When the Yb<sub>Sc</sub> defect in LiScAuAl (F-43m) (1 of 8 replaced) is calculated with GGA-PBEsol (remark: doubtful), the energy of substitution is 0.55 eV.